Calculations on rhombohedral Sc<sub>2</sub>Pt<sub>3</sub>Al (space group R-3m) with r²SCAN yield a density of states at the Fermi energy of 0.45 per eV per atom.
Calculations on orthorhombic ScPd<sub>6</sub>Zn<sub>5</sub> (space group Cmmm) with r²SCAN yield a density of states at the Fermi energy of 0.28 per eV per atom.
Calculations on orthorhombic RuI<sub>2</sub>Br (space group Ama2) with r2SCAN+rVV10 yield a density of states at the Fermi energy of 0.45 per eV per atom.
With r²SCAN, we obtain for Mg6GaAl2 (space group C2/c) a density of states at the Fermi energy of 0.37 per eV per atom.
With r²SCAN, we obtain for MoIr2 (space group Pnma) a density of states at the Fermi energy of 0.39 per eV per atom.
Calculations on orthorhombic Zr<sub>8</sub>MoSn<sub>2</sub> (space group Immm) with r²SCAN yield a density of states at the Fermi energy of 0.95 per eV per atom.
With r2SCAN+U, we obtain for BiNiO3 (space group R-3) a density of states at the Fermi energy of 0.27 per eV per atom.
With r²SCAN, we obtain for tetragonal TiV<sub>2</sub>PdN (space group P4/mmm) a density of states at the Fermi energy of 0.39 per eV per atom.
Calculations on tetragonal MgVNi<sub>6</sub> (space group P4/mmm) with r²SCAN yield a density of states at the Fermi energy of 0.60 per eV per atom.
Calculations on orthorhombic Mg<sub>3</sub>In<sub>3</sub>Sn<sub>2</sub> (space group Pmmm) with r²SCAN yield a density of states at the Fermi energy of 0.40 per eV per atom.
With r²SCAN, we obtain for hexagonal PbTaSe<sub>2</sub> (space group P-6m2) a density of states at the Fermi energy of 0.44 per eV per atom.
Calculations on orthorhombic SrMgAl (space group Pnma) with r²SCAN yield a density of states at the Fermi energy of 0.75 per eV per atom.
With r²SCAN, we obtain for cubic La<sub>3</sub>CoIn (space group Pm-3m) a density of states at the Fermi energy of 0.82 per eV per atom.
Calculations on cubic ordered Mo<sub>3</sub>Ga<sub>0.5</sub>Al<sub>0.5</sub> (space group Pm-3) with r²SCAN yield a density of states at the Fermi energy of 0.45 per eV per atom.
Calculations on orthorhombic BaCaCuTe<sub>3</sub> (space group Cmcm) with r2SCAN+rVV10 yield a density of states at the Fermi energy of 0.53 per eV per atom.
With r²SCAN, we obtain for monoclinic NbCoP (space group P2<sub>1</sub>/m) a density of states at the Fermi energy of 0.61 per eV per atom.
With r²SCAN, we obtain for tetragonal Hf<sub>2</sub>Pd<sub>9</sub>Zn (space group P4/mmm) a density of states at the Fermi energy of 0.48 per eV per atom.
With r2SCAN+rVV10, we obtain for monoclinic Y<sub>2</sub>In<sub>3</sub>PaTe<sub>6</sub> (space group C2/m) a density of states at the Fermi energy of 0.26 per eV per atom.
Calculations on rhombohedral MgRuIr<sub>2</sub>Ga<sub>4</sub> (space group R-3m) with r²SCAN yield a density of states at the Fermi energy of 0.26 per eV per atom.
Calculations on cementite-type Cr<sub>3</sub>C with r²SCAN yield a density of states at the Fermi energy of 0.60 per eV per atom.
Calculations on hexagonal HfNi<sub>3</sub>Ga<sub>2</sub> (space group P6<sub>3</sub>/mmc) with r²SCAN yield a density of states at the Fermi energy of 0.64 per eV per atom.
With r²SCAN, we obtain for cubic LaMgAg<sub>4</sub> (space group F-43m) a density of states at the Fermi energy of 0.49 per eV per atom.
With r²SCAN, we obtain for Ta5Cr (space group C2/m) a density of states at the Fermi energy of 1.10 per eV per atom.
With r²SCAN, we obtain for tetragonal MnPd<sub>2</sub>Au (space group P4/mmm) a density of states at the Fermi energy of 0.31 per eV per atom.